Relaxed structures from a DFT study of these cases:
- solid Ga(C14H23N2O2)(Me)2 (C14H23N2O2 has SMILES CC(C1=NC(C(C)C)CO1)=C1[N-]C(C(C)C)CO1); molecular crystal, hypothetical packing copied from the Al analogue
- gaseous Ga(C14H23N2O2)(Me)2 (C14H23N2O2 has SMILES CC(C1=NC(C(C)C)CO1)=C1[N-]C(C(C)C)CO1); hypothetical packing copied from the Al analogue

They can include metastable forms, forms that only their symmetry keeps from distorting, and reference structures, such as a clean host or a free molecule. Many lattices were held, and may come from another functional.

The crystal (GaC16H29N2O2), relaxed in rev-vdW-DF2 with the lattice free:
{"group": "P2_12_12_1", "cell": {"a": 12.43, "b": 16.725, "c": 17.276}, "sites": [["C", "4a", 0.0134, 0.5069, 0.5304], ["C", "4a", 0.0143, 0.4478, 0.4644], ["C", "4a", 0.0215, 0.969, 0.1096], ["C", "4a", 0.023, 0.4579, 0.9586], ["C", "4a", 0.0267, 0.5183, 0.0232], ["C", "4a", 0.0539, 0.3701, 0.4769], ["C", "4a", 0.0643, 0.9051, 0.5462], ["C", "4a", 0.0704, 0.8365, 0.7773], ["C", "4a", 0.0706, 0.0568, 0.204], ["C", "4a", 0.0802, 0.9712, 0.2353], ["C", "4a", 0.081, 0.7272, 0.4613], ["C", "4a", 0.0948, 0.2139, 0.8331], ["C", "4a", 0.1049, 0.5473, 0.7367], ["C", "4a", 0.1054, 0.4526, 0.9034], ["C", "4a", 0.1155, 0.2413, 0.4664], ["C", "4a", 0.1174, 0.7392, 0.1902], ["C", "4a", 0.1183, 0.2684, 0.5515], ["C", "4a", 0.1268, 0.2958, 0.2418], ["C", "4a", 0.1515, 0.7193, 0.5336], ["C", "4a", 0.171, 0.472, 0.7201], ["C", "4a", 0.1788, 0.8011, 0.5704], ["C", "4a", 0.1968, 0.9437, 0.2514], ["C", "4a", 0.1974, 0.7045, 0.9358], ["C", "4a", 0.2054, 0.4283, 0.7949], ["C", "4a", 0.2222, 0.8501, 0.9692], ["C", "4a", 0.2272, 0.2235, 0.4312], ["C", "4a", 0.2291, 0.0458, 0.6813], ["C", "4a", 0.2303, 0.5101, 0.1702], ["C", "4a", 0.2303, 0.5202, 0.3521], ["C", "4a", 0.2319, 0.8612, 0.5151], ["C", "4a", 0.2404, 0.9865, 0.3231], ["C", "4a", 0.2453, 0.3275, 0.017], ["Ga", "4a", 0.0104, 0.3099, 0.3194], ["Ga", "4a", 0.0138, 0.3153, 0.8176], ["H", "4a", 0.0004, 0.0892, 0.2276], ["H", "4a", 0.0069, 0.7614, 0.4733], ["H", "4a", 0.016, 0.9787, 0.916], ["H", "4a", 0.0243, 0.8251, 0.8305], ["H", "4a", 0.0305, 0.4894, 0.0807], ["H", "4a", 0.0319, 0.5332, 0.7702], ["H", "4a", 0.0338, 0.9647, 0.2896], ["H", "4a", 0.0392, 0.0578, 0.9828], ["H", "4a", 0.0458, 0.0564, 0.4768], ["H", "4a", 0.0568, 0.6678, 0.4397], ["H", "4a", 0.0576, 0.2379, 0.5875], ["H", "4a", 0.0655, 0.187, 0.4603], ["H", "4a", 0.0694, 0.1675, 0.7918], ["H", "4a", 0.0796, 0.5757, 0.6821], ["H", "4a", 0.0838, 0.1901, 0.892], ["H", "4a", 0.0944, 0.5307, 0.5431], ["H", "4a", 0.0963, 0.8994, 0.7782], ["H", "4a", 0.0975, 0.557, 0.0174], ["H", "4a", 0.0997, 0.3191, 0.1853], ["H", "4a", 0.1052, 0.6862, 0.578], ["H", "4a", 0.1064, 0.6849, 0.1547], ["H", "4a", 0.1196, 0.4297, 0.6877], ["H", "4a", 0.123, 0.7162, 0.9031], ["H", "4a", 0.1245, 0.7578, 0.414], ["H", "4a", 0.1283, 0.7203, 0.2509], ["H", "4a", 0.1429, 0.7984, 0.7785], ["H", "4a", 0.1434, 0.0932, 0.212], ["H", "4a", 0.1448, 0.2317, 0.2337], ["H", "4a", 0.1485, 0.8676, 0.9382], ["H", "4a", 0.1506, 0.0742, 0.6923], ["H", "4a", 0.1515, 0.5921, 0.7695], ["H", "4a", 0.1664, 0.5544, 0.3815], ["H", "4a", 0.174, 0.6918, 0.9963], ["H", "4a", 0.1757, 0.4671, 0.1987], ["H", "4a", 0.1774, 0.034, 0.8365], ["H", "4a", 0.1815, 0.2247, 0.8242], ["H", "4a", 0.1845, 0.5651, 0.158], ["H", "4a", 0.1897, 0.975, 0.3742], ["H", "4a", 0.1918, 0.8791, 0.2648], ["H", "4a", 0.1919, 0.7689, 0.1712], ["H", "4a", 0.1941, 0.3318, 0.069], ["H", "4a", 0.1956, 0.4655, 0.3272], ["H", "4a", 0.1976, 0.2626, 0.579], ["H", "4a", 0.1976, 0.2994, 0.9705], ["H", "4a", 0.1991, 0.8376, 0.0297], ["H", "4a", 0.2023, 0.3263, 0.2573], ["H", "4a", 0.2056, 0.1025, 0.0438], ["H", "4a", 0.213, 0.2096, 0.3694], ["H", "4a", 0.2131, 0.982, 0.6691], ["H", "4a", 0.2231, 0.0979, 0.4691], ["H", "4a", 0.231, 0.79, 0.6211], ["H", "4a", 0.2342, 0.6499, 0.912], ["H", "4a", 0.2354, 0.1653, 0.9619], ["H", "4a", 0.2361, 0.6111, 0.4982], ["H", "4a", 0.2368, 0.927, 0.1286], ["H", "4a", 0.2444, 0.0517, 0.3141], ["H", "4a", 0.2462, 0.516, 0.6142], ["H", "4a", 0.248, 0.6252, 0.2781], ["N", "4a", 0.0282, 0.9247, 0.1734], ["N", "4a", 0.0611, 0.3089, 0.4282], ["N", "4a", 0.0816, 0.8447, 0.5947], ["N", "4a", 0.1128, 0.4044, 0.8425], ["O", "4a", 0.0542, 0.0467, 0.1211], ["O", "4a", 0.0919, 0.3532, 0.5493], ["O", "4a", 0.1445, 0.9146, 0.4927], ["O", "4a", 0.1912, 0.5036, 0.9102]]}

A free molecule (16 C, 1 Ga, 29 H, 2 N and 2 O atoms), relaxed in rev-vdW-DF2:
50
pbc="F F F"
H 2.368 -2.201 -2.625
H 2.847 -0.541 -3.007
H 1.376 -1.224 -3.733
H -3.707 3.897 -2.145
H -4.474 2.349 -1.716
H -3.688 2.553 -3.302
H -0.136 2.628 -1.885
H -1.127 4.069 -2.219
H -1.065 2.746 -3.402
H 0.896 -3.919 2.525
H 0.701 -2.955 1.042
H 2.319 -3.509 1.545
H 2.012 -2.861 4.605
H 2.533 -1.159 4.555
H 3.438 -2.403 3.656
H -2.658 -0.778 -3.135
H -2.298 0.822 -3.867
H 4.036 -0.058 1.152
H 3.911 -1.817 1.491
H -3.117 0.396 -1.137
H 2.154 0.209 2.559
H -2.266 2.623 -0.569
H 0.531 -1.543 3.104
H -1.478 2.771 1.785
H 0.069 2.89 0.899
H 0.037 2.313 2.583
H -2.982 -0.59 1.648
H -1.843 -0.83 2.985
H -1.769 -1.888 1.547
O -0.662 -0.206 -3.128
O 2.963 -1.172 -0.232
C -0.16 -0.21 -1.852
C 1.683 -0.7 -0.367
C 1.143 -0.691 -1.662
N -1.014 0.279 -0.956
N 1.135 -0.332 0.787
C 1.976 -1.19 -2.817
C -3.612 2.804 -2.231
C -1.085 2.974 -2.324
C 1.352 -3.126 1.912
C 2.428 -2.077 3.954
C -2.066 0.146 -3.033
C 3.363 -0.931 1.142
C -2.212 0.782 -1.641
C 2.046 -0.665 1.891
C -2.287 2.326 -1.633
C 1.527 -1.849 2.737
C -0.502 2.287 1.622
C -1.94 -0.855 1.888
Ga -0.696 0.412 1.002

A free molecule (16 C, 1 Ga, 29 H, 2 N and 2 O atoms), relaxed in rev-vdW-DF2:
50
pbc="F F F"
H 1.586 -3.814 0.576
H 0.773 -3.508 2.117
H 2.406 -2.861 1.834
H 2.185 4.363 3.113
H 2.872 4.246 1.475
H 3.538 3.26 2.801
H 0.489 0.966 3.052
H 0.743 2.425 4.038
H 2.086 1.293 3.774
H -1.087 -3.246 -2.89
H -0.865 -2.057 -4.19
H -0.03 -1.833 -2.634
H -3.425 -1.72 -4.332
H -4.33 -1.22 -2.882
H -3.69 -2.877 -3.015
H 4.093 0.687 0.513
H 3.833 1.054 2.252
H -3.066 -2.836 0.416
H -2.582 -3.591 -1.14
H 2.421 2.295 0.065
H -3.17 -0.792 -0.768
H 0.693 3.025 1.641
H -2 -0.305 -2.865
H -1.578 3.182 0.658
H -1.792 1.748 1.702
H -2.827 1.985 0.273
H 0.598 2.563 -2.247
H -0.93 1.938 -2.891
H 0.511 0.885 -2.834
O 2.766 -0.557 1.513
O -1.023 -3.027 0.099
C 1.539 -0.559 0.9
C -0.397 -1.811 0.175
C 0.855 -1.779 0.806
N 1.164 0.649 0.485
N -1.089 -0.829 -0.396
C 1.437 -3.056 1.362
C 2.606 3.666 2.373
C 1.21 1.761 3.294
C -0.969 -2.17 -3.1
C -3.475 -1.819 -3.237
C 3.341 0.761 1.315
C -2.355 -2.788 -0.426
C 2.149 1.648 0.919
C -2.281 -1.385 -1.05
C 1.606 2.553 2.047
C -2.165 -1.363 -2.591
C -1.802 2.104 0.66
C -0.044 1.668 -2.296
Ga -0.529 1.078 -0.465
